{"formula": "a-InGaZnO (In:Ga:Zn = 4:1:1)", "case": "O atom (neighbours Zn at 1.96 Å (which has 4 O), In at 2.12 Å (5 O), In at 2.20 Å (6 O), In at 2.24 Å (5 O)), defect-free, quenched sample 5, rearranged to a lower form, 1 eV broadening, energy scale calibrated to ZnO's measured peak", "xc": "r²SCAN with half a core hole", "remark": "such values missed their lab check; a learned potential made the glass", "onset energy of the oxygen K-edge NEXAFS spectrum at the 0.25 Mb level [eV]": 531.90, "centre of gravity of the oxygen K-edge X-ray absorption spectrum over 528–548 eV [eV]": 538.37, "energy of the 1st of 2 peaks in the oxygen K-edge X-ray absorption spectrum [eV]": 534.0, "photon energy of O K-edge absorption peak 2 of 2 [eV]": 537.4}
{"formula": "ZrSiO4 (zirconium(IV) silicate)", "sg": "I4_1/amd, No. 141", "case": "Se_O center", "xc": "r2SCAN meta-GGA", "dNN(Se–O) at q = +6 [angstrom]": 1.64, "Se displacement from the ideal lattice site, charge state +6 [angstrom]": 1.47, "dNN(Se–O) at q = +5 [angstrom]": 1.66, "Se displacement from the ideal lattice site, charge state +5 [angstrom]": 1.25, "dNN(Se–O) at q = +4 [angstrom]": 1.71, "Se displacement from the ideal lattice site, charge state +4 [angstrom]": 1.10}
{"formula": "a-InGaZnO (In:Ga:Zn = 5:1:3)", "case": "O atom (bonded to 2 In and 2 Ga; to 1 In and 2 Ga without the defect; 3.65 Å from the defect) at an O vacancy holding two H (charge +2; as one H on metal and a hydroxyl; the missing O was bonded to 2 In and 2 Zn; nearest metals In at 1.9 Å, Zn at 2.1 Å, Zn at 2.2 Å, In at 2.6 Å and Zn at 3.7 Å)", "xc": "HSE06 on r²SCAN geometries", "remark": "such values missed their lab check; a learned potential made the glass", "C_Q (e²qQ/h) of ¹⁷O [MHz]": 4.62}
{"formula": "Ru(acac)3(ads) → Ru(CH3C(O)CHC(CH2)O)(acac)2(ads) + H(ads) on CH3-precovered Ru(0001) (5.0 CH3/nm²)", "case": "1.59 nm² cell, acac: acetylacetonate", "xc": "r²SCAN+rVV10//rev-vdW-DF2", "remark": "the same calculation in rev-vdW-DF2 missed its lab check on clean surfaces' barriers; any barrier to entering the layer is left out", "ETS relative to the gas-phase reactant [eV]": -1.44}
{"formula": "N-substituted t-phase Hf0.5Zr0.5O2 (space group P42/nmc), 3.12% of anion sites N, 1.56% of O sites vacant for charge compensation", "case": "clamped to the polar phase's (111) plane at -2% biaxial strain, in its own lowest orientation, one quasi-random Hf16Zr16O61N2 cell", "xc": "r²SCAN+rVV10", "CN_eff(Hf)": 6.6, "mean bond length at Hf sites [angstrom]": 2.130, "CN_eff(Zr)": 6.7, "mean bond length at Zr sites [angstrom]": 2.152, "CN_eff(O)": 3.4, "mean bond length at O sites [angstrom]": 2.141}
{"formula": "gaseous SiH3OO", "case": "name: silylperoxyl radical", "xc": "binary-encounter-Bethe (BEB) theory on G0W0 levels//ωB97X-D3(BJ)", "remark": "not checked against measurements", "100 eV total electron ionisation (EI) cross-section [Å²]": 7.00, "200 eV total electron ionisation (EI) cross-section [Å²]": 5.75, "500 eV total electron ionisation (EI) cross-section [Å²]": 3.47, "1000 eV total electron ionisation (EI) cross-section [Å²]": 2.13}
{"formula": "gaseous AlHBr2", "case": "name: dibromohydridoaluminium", "xc": "binary-encounter-Bethe (BEB) theory on G0W0 levels//ωB97X-D3(BJ)", "remark": "not checked against measurements", "12 eV total electron ionisation (EI) cross-section [Å²]": 0.340, "15 eV total electron ionisation (EI) cross-section [Å²]": 2.37, "20 eV total electron ionisation (EI) cross-section [Å²]": 5.62, "30 eV total electron ionisation (EI) cross-section [Å²]": 9.34, "50 eV total electron ionisation (EI) cross-section [Å²]": 11.6, "70 eV total electron ionisation (EI) cross-section [Å²]": 11.6}
{"formula": "layered hexagonal (held flat) ZnO with Na on 16.7% of the cation sites and Y on 16.7% of the cation sites", "case": "stress-free, one quasi-random Zn32Na8Y8O48 cell", "xc": "r²SCAN+rVV10", "remark": "not checked against measurements", "cell parameter a [angstrom]": 3.545, "lattice parameter c [angstrom]": 4.537}
{"formula": "C diffusion along the Σ9 (111)/(-1-15)[1-10] asymmetric tilt grain boundary in fcc Cu", "xc": "RPBE", "remark": "the same calculation in r2SCAN missed its lab check; metastable, as the host can rebuild around the defect", "energy penalty for interstitial occupancy by C relative to its most stable state there [eV]": 0.00}
{"formula": "GaN(0001) with a 3:1 OH:H2O termination of the top-layer Ga atoms", "case": "reaction O-H* + InMe3 → O-InMe2* + CH4 (first ligand exchange), 1.05 nm² cell", "xc": "transition-state theory on rev-vdW-DF2//r²SCAN+rVV10", "remark": "r2SCAN+rVV10 missed its lab check on barriers; other bonds change too; the polar slab has an unscreened field", "log₁₀ of the rate of crossing the barrier from the gas, per free site, in s⁻¹, at p = 1 Torr and T = 200 °C": 4.0, "log₁₀ of the rate of crossing the barrier from the gas, per free site, in s⁻¹, at p = 1 Torr and T = 300 °C": 3.2, "log₁₀ of the rate of crossing the barrier from the gas, per free site, in s⁻¹, at p = 1 Torr and T = 400 °C": 2.7, "log10 of the rate constant in s⁻¹ from the adsorbed state at 100 °C": 9.9, "log10 of the rate constant in s⁻¹ from the adsorbed state at 200 °C": 10.5, "log10 of the rate constant in s⁻¹ from the adsorbed state at 300 °C": 10.9}
{"formula": "amorphous Ta2O5 with an areal OH density of 4.7 groups/nm²", "case": "reaction O-H* + O-Hf(NMe2)3* → (O)2Hf(NMe2)2* + HNMe2 (later ligand exchange; following O-H* + Hf(NMe2)4 → O-Hf(NMe2)3* + HNMe2; the grafted Hf is bonded to one O and one OH of the surface), 1.27 nm² cell", "xc": "ωB97M-V//r²SCAN+rVV10", "remark": "r2SCAN+rVV10 missed its lab check on barriers; one patch of a glass that a learned potential made; the path ends above the lowest product, and the step's own rise may be far lower; the starting surface has a lower form", "maximum uphill energy along the full pathway through desorption, from any state to any later one [eV]": 1.86}
{"formula": "Hf0.5Zr0.5O2 + 12.5 at.% Sc (cation basis), orthorhombic Pbca, antipolar, with 3.12% of O sites empty to balance the dopant charge", "case": "clamped to the polar phase's (001) plane at +2% biaxial strain, in its own lowest orientation, one quasi-random Hf14Zr14Sc4O62 cell", "xc": "DFT (PBEsol)", "remark": "not checked against measurements", "film energy relative to the polar orthorhombic phase (Pca2_1) film [meV per formula unit]": -14.7}